[r²SCAN ΔSCF on r²SCAN+rVV10 geometries] TiN(100) (clean surface), surface Ti atom (bonded to 5 N, and to O of the adsorbate; level with the adsorbate-free surface's top heavy atom; one of 2 alike) beside reacted EtCOOH (split into C3H5O2 (on Ti) and H (on Ti)), adsorbed at a surface density of 0.86 × 10¹⁴ per cm² (remark: its lab check passed, but had no case like this; other products may be lower): XPS chemical shift of Ti 2p3/2 from the substrate component = 0.41 eV, Ti 2p3/2 initial-state shift vs. the substrate line = 0.49 eV, final-state contribution to the Ti 2p3/2 core-level shift relative to the substrate peak = -0.08 eV
[rev-vdW-DF2] adsorbed CH3CH2CH2CH3 on Ru(10-15) (remark: this method missed its lab check on binding energies): harmonic ΔG_ads at 200 °C, 10 Pa = 0.36 eV, harmonic ΔG_ads at 300 °C, 10 Pa = 0.60 eV, harmonic ΔG_ads at 400 °C, 10 Pa = 0.83 eV
[PBE0-D3(BJ)//ωB97X-D3(BJ)] polar dissociation of an isolated AlHCl2 molecule to AlHCl⁺ and Cl⁻ by electron impact (remark: not checked against measurements): Eth (thermochemical, 0 K) = 8.94 eV
[r²SCAN+rVV10] layered hexagonal (held flat) AlN with Zn on 12.5% of the cation sites and Zr on 12.5% of the cation sites, stress-free, one quasi-random Al36Zn6Zr6N48 cell (remark: not checked against measurements): total energy relative to the wurtzite structure = 169.3 meV per formula unit
[r²SCAN+rVV10] NH on Se's site in free-standing monolayer InSe (remark: the carrier is lower when delocalised; such values missed their lab check): ε(+/0) − Ev = -0.98 eV, Ec − ε(+/0) = 3.05 eV, ε(+1/0) vs. vacuum = -7.25 eV
[B3LYP-D4/C-PCM] second transition state in the aqueous cleavage of the Si-O bond of Si(NH2)3-OSiH3 (a cluster model of silicon oxynitride) by OH⁻, 3 further explicit waters, etchant at 1 mol/L, associative path; at this point: Si-O breaks: d(Si–O) for the bond to the leaving group = 2.501 Å, imag. freq. (abs. value) = 108 1/cm
[r²SCAN] Si(001)/SiO2 interface, Si dangling bond (backed by three Si, a model of the Pb1 centre) with added F near the interface, at a depth of 0.7 Å in the Si from interface 2 (remark: one site in one model; the site was built around H, so may be tight; a lower structure may be missing; not checked against measurements): Eb(F) at constant q = 0 (vs. free F atom, Eb > 0 means bound) = 5.76 eV, Eb vs. free F atom (EF = EV of Si, positive if bound) = 5.76 eV, binding energy relative to an isolated F atom with the Fermi level at Si midgap (positive = bound) = 5.76 eV, dissociation energy to release a free F atom with the Fermi level at the CBM of Si (positive if bound) = 5.70 eV
[r²SCAN] interstitial O segregated to the NiAl(110)/WC-structured TaN(0001) interface with Ta termination of the TaN, minimum-energy interstitial site, 1 solute atom/1.51 nm², supercell matching 13:20 surface cells, rotation θ = 16.1°, ε(TaN) = 1.5%, -0.6% (remark: not checked against measurements; an idealized interface, with no sites tried inside the TaN): segregation energy relative to an interstitial site in bulk NiAl (negative = favourable) = -2.54 eV
[r²SCAN] amorphous In-Si-Zn oxide (In:Si:Zn = 3:1:2) (remark: a learned potential made the glass; not checked against measurements): fraction of oxygen atoms in 2-fold coordination = 3 %, fraction of oxygen atoms in 3-fold coordination = 50 %, fraction of oxygen atoms in 4-fold coordination = 47 %, fraction of oxygen atoms in 5-fold coordination = 1 %
[harmonic transition-state theory on r²SCAN+rVV10//rev-vdW-DF2] decomposition of surface-bound Si2H6 to surface-bound SiH3SiH2 and H on Mo(110) with 4.5 coadsorbed N(CH3)2 per nm², surface cell area 1.12 nm² (remark: the same calculation in rev-vdW-DF2 missed its lab check on clean surfaces' barriers; the layer rearranges into a higher form than its reference, and a lower one may exist; an adsorbed state may be short-lived; the saddle is mainly another motion than the bond's breaking): log10 of the site-normalized backward rate constant in s⁻¹ at unit coverages, 300 °C = -13.1
[HSE06-D3(BJ)//r²SCAN+rVV10] H-Si(100) surface (2×1, 1 H on each dimer atom), etch step (*Si)SiBr3 → *SiBr + SiBr2(g) (SiBr2 leaving; once the site has reacted with 2 HBr), 1.18 nm² surface cell (remark: r2SCAN+rVV10 missed its lab check on desorption; may include the relief of strain in an etched pit): energy of reaction to form the isolated products = 1.96 eV, desorption energy E_des of the volatile product = 0.60 eV
[PBEsol on HSE06 geometries] 4H-carborundum (P6_3mc, no. 186), Ti in an interstitial position, 4H polytype, charge +1, spin 3/2, about C3v symmetry, nucleus: C with 4 Si at 1.84 to 1.98 Å and 1 Ti at 2.12 Å, 2.12 Å from the atom with the most spin, mean of 3 alike: A_iso(¹³C) = -1.27 MHz, ¹³C anisotropic hyperfine parameter b (A∥ = a + 2b) = -1.25 MHz, N↑ − N↓ in the atom's Voronoi cell = 0.144 electrons
[ωB97X-D3(BJ)] TS of the protolysis TaBr5(g) + HCl(g) → TaBr4Cl(g) + HBr(g), on the singlet potential energy surface: unsigned imaginary frequency νi = 555 1/cm, total Hirshfeld charge of the reactant 1 fragment = 0.00 e
[r²SCAN+rVV10] Si(001)-2x1:H, reaction AsH3(g) + H* → AsH2* + H2(g) (exchange with a surface group; the two bonds swap partners) at a surface Ge atom next to Si, 2.36 nm² surface cell (remark: not checked against measurements): adsorption energy before reaction (negative if bound) = -0.18 eV, ΔE_rxn from the separated reactants to the separated products = -0.49 eV, reaction energy excluding product desorption (separated reactants to adsorbed products) = -0.51 eV, desorption energy of the gas-phase product = 0.02 eV
[LAK on r²SCAN geometries] amorphous Ga2O3, O atom (bonded to 3 Ga; 1.85 Å from the defect) at an O vacancy (charge +2; the missing O was bonded to 3 Ga; nearest metals Ga at 1.8 Å, Ga at 2.2 Å, Ga at 2.4 Å, Ga at 2.4 Å and Ga at 3.2 Å) (remark: such values missed their lab check; a learned potential made the glass; includes a lasting rearrangement of the glass): C_Q(¹⁷O) = 5.98 MHz
[HSE] indium gallium zinc oxide (P2/m, no. 10), Tc dopant on a Ga site, Ga and Zn ordered in rows, charge +2, spin 1, about Cs symmetry, nucleus: O with 1 Tc at 1.94 Å and 3 In at 2.25 to 2.31 Å, 1.94 Å from the atom with the most spin: isotropic hyperfine interaction with the oxygen-17 nucleus = -2.25 MHz, anisotropic ¹⁷O hyperfine coupling constant b (A∥ = a + 2b) = 4.56 MHz, eQV_zz/h at the ¹⁷O nucleus = -2.60 MHz, quadrupolar asymmetry parameter ηQ = 0.06, N↑ − N↓ in the atom's Voronoi cell = 0.106 electrons, net s-electron spin within the atom's projector augmented-wave sphere = 0.001 electrons
[LDA] Y-doped tetragonal (P42/nmc) Hf0.5Zr0.5O2 with Y on 12.5% of cation sites and compensating vacancies on 3.12% of O sites, stress-free, Hf14Zr14Y4O62 SQS supercell, one configuration: pseudocubic lattice parameter, shortest axis = 5.056 Å, intermediate pseudo-cubic cell parameter = 5.060 Å, longest pseudocubic lattice parameter = 5.083 Å
[transition-state theory on optB88-vdW//r²SCAN+rVV10] amorphous Ta2O5 with 4.7 OH per nm², reaction Ru(tmm)(CO)3 → Ru(tmm)(CO)2* + CO (Ru(tmm)(CO)3 = tricarbonyl(trimethylenemethane)ruthenium), 1.27 nm² cell, gas at 10 Pa (remark: not checked against measurements; one patch of a glass that a learned potential made; the slab has a lower form): Arrhenius-form activation energy for release of the gaseous product from the surface at 250 °C = 0.22 eV, lg(k_des/s⁻¹) for gaseous product desorption, T = 250 °C = 12.2
[B2GP-PLYP-D3(BJ)//ωB97X-D3(BJ)] gas-phase dissociative electron attachment e⁻ + Co(CO)(NO)(CNMe) → Co(CO)(CNMe)⁻ + NO, CNMe: methyl isocyanide (remark: not checked against measurements; a ground state's spin is unsure): Eth (thermochemical, 0 K) = 1.26 eV
[transition-state theory on r²SCAN+rVV10] amorphous HfO2 surface with an OH density of 6.7 nm⁻², (cyclopentadienyl)tris(dimethylamido)hafnium adsorbed on a full inhibitor layer of butyltrihydroxysilane (bound by Si(nBu)(OH)3 + OH* → SiC4H11O3* + H2O; 4.2 per nm²), in-plane cell area 1.19 nm², pressure of the gas 10 Pa (remark: not checked against measurements; one patch of a glass that a learned potential made; the reference layer relaxed to a lower form; with estimated vibrations): log10 θeq of the intact molecule at 250 °C, neglecting reactions = -8.5
[PBE0-D3(BJ)/SMD//B3LYP-D4 with no outer waters] reaction of aqueous [Cu(H2O)6]2+ with I- to form [CuI(H2O)4]+ and 2 H2O (remark: the same calculation in ωB97M-V/SMD missed its lab check; the method's mean absolute error on like measurements is 8.8 log units): decadic logarithm of the complexation constant at 25 °C = 8.1
[r²SCAN] a-In–Ga–Zn–O with cation ratio In:Ga:Zn = 4:1:1, O atom (bonded to 2 In and 1 Ga; 2.82 Å from the defect) at interstitial H (charge -1; as H on metal; nearest metals In at 1.9 Å, In at 2.1 Å, In at 2.9 Å, In at 3.0 Å and Zn at 3.4 Å) (remark: such values missed their lab check; a learned potential made the glass; usually not the lowest form at this charge): C_Q(¹⁷O) = 4.94 MHz, ηQ = 0.28
[r²SCAN+rVV10//rev-vdW-DF2] the reaction C2H2* → 2 CH* on Si-terminated PtSi(011) (axes b < a < c) (remark: the same calculation in rev-vdW-DF2 missed its lab check; the surface itself rearranges): reaction barrier measured from the adsorbed reactant = 2.95 eV, apparent activation barrier, referenced to the gas-phase reactant = 0.35 eV
[r²SCAN-D4//ωB97X-D3(BJ)] gaseous CoCl2(NHMe2)⁺, quintet, cation of: dichloro(dimethylamine)cobalt: triplet–quintet electronic energy gap, E(triplet) − E(quintet) = 0.30 eV
[one-shot HSE06 on r²SCAN+rVV10 orbitals and geometries] substrate-free Hf0.5Zr0.5O2 film 8 cation layers thick, cut parallel to the (110) plane of the tetragonal P42/nmc crystal, hkl relative to a 3.6 Å × 3.6 Å × 5.2 Å cell, alternating Hf and Zr cation planes, each surface covered with 2 H2O per 26 Å² cell (remark: not checked against measurements; it may have no barrier to the lower form; sensitive to the arrangement of H; only metastable; the k-mesh can miss a band edge): VBM depth below the mean vacuum level of the two faces = 6.70 eV, electron affinity averaged over both surfaces = 0.61 eV, calculated VBM–CBM gap (counting any surface states) = 6.1 eV
[r²SCAN with semicore states] a-In–Ga–Zn–O with cation ratio In:Ga:Zn = 1:3:2, Zn atom (bonded to 5 O at 2.01 to 2.25 Å), quenched structure 4, no defects (remark: such values missed their lab check; a learned potential made the glass; the sign means little, as η is near 1): C_Q(⁶⁷Zn) = 20.7 MHz
[r²SCAN-D4//ωB97X-D3(BJ)] the gas-phase ion-pair formation e⁻ + SnH(NMe2)2 → SnH(NMe2)⁺ + NMe2⁻ + e⁻ (remark: not checked against measurements): Eth (thermochemical, 0 K) = 8.20 eV
[LAK on r²SCAN geometries] amorphous oxide of In and Zn in the atomic ratio 5:1, O atom (bonded to 3 In and 1 Zn; 3.88 Å from the defect) at interstitial H (charge +1; as a hydroxyl; nearest metals In at 2.6 Å, In at 2.7 Å, In at 2.9 Å, In at 3.0 Å and In at 3.2 Å) (remark: such values missed their lab check; a learned potential made the glass): C_Q(¹⁷O) = -3.21 MHz
[RPBE on r²SCAN geometries] titanium disilicide (Fddd, no. 70), vacancy-mediated migration of Ag, substitutional on the Si site, paired with a Si vacancy, a < b < c setting, chemical potentials limited by the elemental phases or spontaneous vacancy formation, competing compounds neglected (remark: the same calculation in r2SCAN missed its lab check; diffusion in real samples may be far faster): activation energy for diffusion including vacancy formation in the titanium-rich limit = 2.00 eV, activation energy for diffusion including vacancy formation in the silicon-rich limit = 2.77 eV
[LDA] Mg/Hf co-substituted wurtzite GaN with cation-site fractions of 16.7% Mg and 16.7% Hf, stress-free, Ga32Mg8Hf8N48 SQS supercell, one configuration (remark: not checked against measurements): low-frequency dielectric constant for E ⊥ c, clamped cell = 10.48, ε33^S (static) = 12.75
[r²SCAN-D4//ωB97X-D3(BJ)] the gas-phase dissociative ionization e⁻ + TaCl3(OMe) → TaCl3⁺ + OCH3 + 2 e⁻ (remark: not checked against measurements): Eth (thermochemical, 0 K) = 11.91 eV
[r²SCAN-D4//PBE0-D3(BJ)] gas-phase reaction V(NtBu)(OiPr)3 → V(NtBu)(OH)(OiPr)2 + propene (remark: not checked against measurements): single-step barrier height in enthalpy at 298 K = 231.1 kJ mol⁻¹